At the DFT-r2SCAN level, the vacancy-P pair (V_Si–P_C) in 4H-silicon carbide (at the h site of Si and the k site of C, spin moment 1 μB in charge state 0 and 0 μB in charge state -1) (remark: the same atoms are lower as another defect; the spin is unsure; it has rearranged away from the named sites; such values missed their lab check) shows a structural relaxation energy of the q = 0 state from the atomic positions of the q = -1 state of 1.66 eV.

According to harmonic transition-state theory on RPBE//rev-vdW-DF2, ring-opening reaction of cyclo[CCHCH(O)CHCHCH]* to adsorbed CHCHCHCCHCHO over Ir(111) has a log10 of the rate constant of the forward reaction in s⁻¹ at 200 °C of 3.9, a log10 of the rate constant of the forward reaction in s⁻¹ at 300 °C of 5.6, a log10 of the rate constant of the forward reaction in s⁻¹ at 400 °C of 6.8 and a log10(k_rev/s⁻¹) at 300 °C of -0.6.

According to rev-vdW-DF2, the reaction Al(CH3CH(CH2)CH3)2(CH3O)* → Al(CH3CH(CH2)CH3)2* + CH3O* on Al-terminated Al3Ta(110) (remark: this method puts whole depositions too far uphill; a bond is so stretched that an adsorbate may be little more than its pieces) has an energy of reaction with all species adsorbed separately of 0.61 eV.

According to transition-state theory on HSE06-D3(BJ)//r2SCAN+rVV10 with a ωB97M-V cluster correction, the reaction SnCl2(g) + H* → SnHCl2* (insertion in a surface bond) at a surface Ge atom next to Si on H-terminated Si(001)-(2×1) (periodic cell with a 2.36 nm² cross section) (remark: not checked against measurements) has a log10(k_f/s⁻¹) at 800 °C starting from the adsorbed pre-reaction complex of 5.5 and a log10(k_f/s⁻¹) at 1000 °C starting from the adsorbed pre-reaction complex of 6.6.

At the HSE06 + a hydrogenic model with r2SCAN's band mass level, interstitial Li in cubic BAs [F-43m] (remark: a lower state may be missing; this method missed its lab check) shows an ε(1+/0) − E_v of 1.78 eV and an E_c − ε(1+/0) of 0.05 eV.

According to RPBE//rev-vdW-DF2, the reaction MoO2Cl2(g) + 3/2 N2H4(g) → Mo(s) + 3/2 N2(g) + 2 HCl(g) + 2 H2O(g) (remark: this method missed its lab check, putting depositions too far uphill) has a reaction energy from total electronic energies of 0.14 eV, a Gibbs free energy of reaction at 200 °C and 1 bar partial pressure of each gas of -2.15 eV, a Gibbs free energy of reaction at 300 °C and 1 bar partial pressure of each gas of -2.55 eV and a Gibbs free energy of reaction at 400 °C and 1 bar partial pressure of each gas of -2.96 eV.

At the r2SCAN-D4//ωB97X-D3(BJ) level, gaseous Ni(CO)3(N2) (name: tricarbonyl(dinitrogen)nickel) (remark: not checked against measurements) shows an adiabatic electron affinity for forming the anion as weakly bound fragments of 1.07 eV and an anion VDE (anion is a weakly bound complex of fragments) of 1.54 eV.

At the r2SCAN+rVV10 level, w-GaN:In with In at 33.3% of cation sites ((0001) film, -3% epitaxial strain, one Ga₃₂In₁₆N₄₈ SQS supercell) shows an average Born effective charge of Ga perpendicular to the c axis of 2.64 e, a mean Z*_33 of Ga (3 ∥ c) of 2.84 e, an average Born effective charge of In perpendicular to the c axis of 2.76 e, a mean Z*_33 of In (3 ∥ c) of 2.93 e, an average Born effective charge of N perpendicular to the c axis of -2.68 e and a mean Z*_33 of N (3 ∥ c) of -2.87 e.

According to LAK on r2SCAN geometries, an O atom (of a hydroxyl; neighbours Zn at 1.93 Å (which has 4 O), Zn at 2.20 Å (4 O), In at 2.37 Å (3 O); H at 0.994 Å; 0.99 Å from the defect) at interstitial H (charge -1; as a hydroxyl; nearest metals Zn at 2.5 Å, Zn at 2.5 Å, In at 2.6 Å, In at 2.9 Å and In at 3.0 Å) in amorphous indium gallium zinc oxide with an atomic ratio of In:Ga:Zn = 4:2:3 (remark: such values missed their lab check; a learned potential made the glass; it may ionize in a larger cell; metals trap two of the electrons, and in HSE06 such forms are almost never as stable as charge +1) has a ¹⁷O quadrupole coupling constant (C_Q) of -4.74 MHz and an electric field gradient asymmetry parameter of 0.28.

According to r2SCAN with HSE06 band edges, a Ti dopant on a Hf site in ordered Hf₀.₅Zr₀.₅O₂ [Cmmm, orthorhombic] (remark: the carriers may be the host's own; a charge may not be stable; a further charge may be stable; this method missed its lab check) has a minimum stable charge state of -2 e.

According to r2SCAN+rVV10, the reaction Si-C + H2O → Si-OH + H-C of one molecule with one Si-C bond in hydrogenated amorphous silicon carbonitride (SiCN:H) with 39% H (modelled as Si36N22C28H54) (at one 1.91 Å bond picked for a low transition state, with the attacked Si bonded to 1 N and 3 C, and the leaving C to 4 Si at angles of 99°, 102° and 108° to the bond, before the molecule comes) (remark: the glass is a bond-switching model) has a net atomic charge on the attacked Si (Bader) of 2.85 e and a net atomic charge of the leaving C from Bader analysis of -2.76 e.

According to LAK ΔSCF on r2SCAN geometries, a Zn atom (neighbours O at 2.05, 2.11, 2.13, 2.13 and 2.15 Å; nearest metal In at 2.92 Å; 2.95 Å from the defect) at interstitial H (charge +1; as a hydroxyl; nearest metals Zn at 2.7 Å, In at 2.7 Å, In at 2.9 Å, Zn at 3.0 Å and In at 3.2 Å) in amorphous indium-zinc oxide (2:1 In:Zn) (remark: not checked against measurements; a learned potential made the glass; without the cell's charged background, about 0.2 eV higher per unit of positive charge) has a zinc 2p core-level binding energy minus its mean value in the film without defects of 0.26 eV.

At the RPBE ΔSCF on r2SCAN+rVV10 geometries level, a surface Ru atom (bonded to 9 Ru, and to Cl of the adsorbate; 1.2 Å below the adsorbate-free surface's top heavy atom; one of 3 alike) beside the adsorbed product of the step HfCl4 → HfCl3* + Cl* on Ru(0001) surface with a 1/4 ML p(2×2) oxygen adlayer in hcp hollow sites (surface concentration Γ = 0.99 nm⁻²) (remark: its lab check passed, but had no case like this; the product may have lower forms) shows a Ru 3d5/2 core-level binding energy relative to E_F (calibrated against one experimental peak) of 279.74 eV and a ruthenium 3d5/2 core-electron binding energy shift (ΔCEBE) from the same level in the substrate of -0.26 eV.

According to r2SCAN+rVV10, an inhibitor layer of HCOOH (bound by HCOOH + OH* → CHO2* + H2O) on a-SiO₂ (4.1 OH/nm²) (lateral cell area: 1.45 nm²) (remark: this method missed its lab check on layers' densities and losses; one patch of a glass that a learned potential made; the slab has a lower form) has a reaction energy per additional molecule on increasing the coverage from 0 to 0.7 nm⁻² of -0.04 eV, a reaction energy per additional molecule on increasing the coverage from 0.7 to 1.4 nm⁻² of 0.13 eV, a reaction energy per additional molecule on increasing the coverage from 1.4 to 2.1 nm⁻² of 0.33 eV, a reaction energy per additional molecule on increasing the coverage from 2.1 to 2.8 nm⁻² of 0.29 eV and a reaction energy per additional molecule on increasing the coverage from 2.8 to 3.4 nm⁻² of 0.40 eV.

According to harmonic transition-state theory on RPBE//rev-vdW-DF2, the reaction Al(CH3)3Cl* + RuCl(CO)3* → Ru(CH3)Cl(CO)3* + Al(CH3)2Cl* on Al-terminated RuAl(100) has a log10 of the reverse reaction rate per site in s⁻¹ at unit coverages and 300 °C of 5.3.

At the B2GP-PLYP-D3(BJ)//ωB97X-D3(BJ) level, the gas-phase dissociation CH2Cl → CH2 + Cl (remark: not checked against measurements) shows a bond dissociation energy at 0 K of 3.98 eV.

According to DFT-r2SCAN, an isolated [111] wire in vacuum, 0.47 nm in diameter, of tungsten [Im3̄m, cubic] (periodic cell containing 3 atoms) (remark: magnetic here, unlike the bulk, perhaps spuriously; functionals differ widely on its moments; another spin state competes) has a largest local magnetic moment on any atom of 0.31 μ_B and a net magnetic moment per 3-atom cell (sum of atomic moments) of 0.93 μ_B.

According to PBE0-D3(BJ)//ωB97X-D3(BJ), the gas-phase dissociative electron attachment e⁻ + Si(O)MeCl → SiOCl + CH3⁻ (remark: not checked against measurements) has a 0 K thermochemical limit for the reaction of 3.65 eV.

According to HSE06 ΔSCF on r2SCAN+rVV10 geometries, a surface Si atom (bonded to H and 2 Si, and to O of the adsorbate; 1.4 Å below the adsorbate-free surface's top heavy atom) beside reacted MeSO3H (split into CH4O2S (with no bond to the surface) and O (on Si)) on Si(100)-(2×1) with one OH and one H coadsorbed on each dimer in a non-alternating arrangement along the row (surface concentration Γ = 0.85 nm⁻²) (remark: its lab check passed, but had no case like this; other products may be lower) has a BE(Si 2p3/2) relative to E_vac of the surface prior to adsorption (single-line experimental calibration) of 104.78 eV and a silicon 2p3/2 core-electron binding energy shift (ΔCEBE) from the same level in the substrate of 1.10 eV.

According to scalar-relativistic r2SCAN, an isolated neutral Sn–Te atom pair (lowest-energy state found, classical scattering from the repulsive branch, Te incident on Sn at rest, as a function of laboratory energy) (remark: not checked against measurements) has a nuclear stopping power per unit atomic number density at 207 eV of 584 eV Å², a nuclear stopping power per unit atomic number density at 622 eV of 1140 eV Å², a nuclear stopping power per unit atomic number density at 2075 eV of 2170 eV Å² and a nuclear stopping power per unit atomic number density at 6225 eV of 3500 eV Å².

At the DFT-PBEsol level, diffusion of interstitial Ge in cubic yttrium oxide (path: the lowest for long-range travel, charge +4) (remark: not checked against measurements) shows a migration energy of 1.80 eV, a volume of migration, defined as +∂E_m/∂p of -5.8 Å3, a strain derivative of the migration barrier for biaxial strain in the (001) plane (tensile positive), minimum over orientations of -79 meV/%, a highest slope of migration energy vs. tensile biaxial strain in the (001) plane among hop orientations of 145 meV/%, a min. dE_m/dε over orientations (uniaxial stress ∥ [110], tensile ε > 0) of -105 meV/% and a maximum strain derivative of the migration barrier over orientations, uniaxial stress along [110] (tensile strain positive) of 117 meV/%.

According to DFT-HSE06, interstitial P in BN [F-43m] (with the pure elements as reservoirs) (remark: a lower state may be missing; the guest may have taken a host atom's site; not checked against measurements) has a defect formation energy at mid-gap of 14.44 eV, an equilibrium charge state for a mid-gap Fermi level of 1 e, an energy of formation for net charge +3 with the electron chemical potential at the VBM of 8.04 eV, an energy of formation for net charge +1 with the electron chemical potential at the VBM of 11.55 eV and an energy of formation for net charge 0 with the electron chemical potential at the VBM of 16.16 eV.

At the DFT-r2SCAN level, an Ar interstitial in zirconia [Pca2₁, orthorhombic] shows a Bader charge of the Ar atom in charge state +4 of -0.02 e, a Bader charge of the Ar atom in charge state 0 of -0.04 e and a Bader charge of the Ar atom in charge state -1 of -0.05 e.

At the r2SCAN on r2SCAN+rVV10 geometries level, B_Al–O_N pair at the 180° (112̄0) domain wall in wurtzite AlN (IDB in the armchair configuration, complex in the +1 charge state occupying (0.333, 0.667, 0) and (-0.333, 0.333, 0) of the nonpolar parent structure, one every 107 Å² of wall, wall moves with no bowing or kinks allowed) (remark: not checked against measurements; uncorrected for its images' field, which can attract the wall) shows an E_a for domain-wall motion past the defect (overall, easy direction) of 2.613 eV and an overall DW propagation barrier across the defect site (harder direction) of 2.829 eV.

At the r2SCAN + SOC level, SrGa2H2 [P-3m1] (r2SCAN structure) (remark: its Fermi surface is small, so slight doping could change this greatly) shows an average carrier speed at the Fermi level of 5.32 ×10⁵ m/s.

At the DFT (LDA) level, vacancy-compensated Mg-doped Pca2₁ Hf₀.₅Zr₀.₅O₂, Mg on 3.12% of cation sites and vacancies on 1.56% of O sites ((001) film with ε_xx = ε_yy = +1% in the film plane, one quasirandom Zr₁₆Hf₁₅MgO₆₃ supercell, monodomain, index 1 for the long axis, index 3 for the polarization direction relative to fluorite) (remark: not checked against measurements) shows an e33 of -1.73 C m⁻², an e31 of -1.47 C m⁻², an e32 of -1.53 C m⁻², an e15 of -0.27 C m⁻² and an e24 of 0.66 C m⁻².

At the rev-vdW-DF2 on r2SCAN+rVV10 geometries level, single Sr adatom on a free-standing pristine hexagonal SiO₂ bilayer (remark: not checked against measurements) shows a penetration barrier through the sheet from the landing site of 1.61 eV.

At the DFT-r2SCAN level, an O atom (bonded to 1 In, 1 Ga and 2 Zn; 3.18 Å from the defect) at an O vacancy holding one H (charge +1; as H on metal; the missing O was bonded to 1 In and 3 Zn; nearest metals Zn at 1.9 Å, Zn at 2.3 Å, In at 2.6 Å, Zn at 2.9 Å and Ga at 3.2 Å) in amorphous InGaZnO₄ generated with a cooling rate of 270 K/ps (remark: such values missed their lab check; a learned potential made the glass; includes a lasting rearrangement of the glass) shows a ¹⁷O quadrupole coupling constant (C_Q) of 2.64 MHz and an electric field gradient asymmetry parameter of 0.75.

According to DFT-PBEsol, O at the Σ3 (112)[1-10] symmetric tilt grain boundary in fcc Al (one solute atom per 0.78 nm²) (remark: the same calculation in r2SCAN missed its lab check) has an E_seg at the most stable segregation site, relative to an interstitial site in bulk Al (negative if bound) of -0.12 eV.

At the DFT-r2SCAN level, an ordered alloy formed by replacing 1 out of every 8 Al atoms with Ge in aluminum nitride [P6₃mc, hexagonal] (wurtzite, charge-neutral Al₇GeN₈ supercell, space group P3m1, (101̄0)[1̄21̄0] shear, other stress components relaxed) (remark: run without spin, though a magnetic state lies lower at the highest stress) shows a length of the most stretched Al–N bond at 14% shear strain of 1.954 Å, a length of the most stretched Al–N bond at 17.5% shear strain of 1.962 Å, a length of the most stretched Al–N bond at 21% shear strain of 1.968 Å, a length of the most stretched Al–N bond at 24.5% shear strain of 1.972 Å and a length of the most stretched Al–N bond at 28% shear strain of 1.972 Å.

According to PBEsol + Boltzmann transport with a constant mean free path, CaPb3 [Pm-3m] (r2SCAN structure) (remark: the same calculation in r2SCAN missed its lab check; the lattice has imaginary phonons at 295 K in one or more functionals) has an ordinary R_H at 295 K (low-field limit, negative if electron-like) of -22.3 ×10⁻¹⁰ m³/C.

According to r2SCAN+rVV10//rev-vdW-DF2, surface decomposition of SiH₂Br* to SiHBr* + H* on the Si termination of TaSi₂(101̄2) (remark: the same calculation in rev-vdW-DF2 missed its lab check; further bonds break past the saddle) has a forward activation barrier from the adsorbed reactant of 0.04 eV.